DFT results

ordered W<sub>0.5</sub>Mo<sub>0.5</sub>Se<sub>2</sub> (P-3m1, no. 164) (at p = 1.5 GPa) was studied in rev-vdW-DF2, where its volume equals 19.9 Å3/atom.
Li4SrTe2Br2 (P4/mmm) (on the lattice of Li4SrSe2Br2) was studied in DFT (PBE), where its mean nearest-neighbour distance equals 2.688 Å and its mean bond length between the Te site and its 4 nearest neighbours equals 2.532 Å.
CoPdSi<sub>2</sub> (P2<sub>1</sub>, no. 4) (under biaxial strain of +1% in the (100) plane) was studied in DFT (PBEsol), where its length of lattice vector a equals 4.537 Å, its length of lattice vector b equals 4.658 Å, its cell length c equals 4.650 Å, its calculated density equals 7.489 g/cc, its mean nearest-neighbour distance equals 2.382 Å and its minimum first-shell coordination distance d<sub>min</sub> of Si equals 2.351 Å.
Within DFT-LDA, TiGe (F-43m, no. 216) is found to have a volume of 23.0 Å3/atom.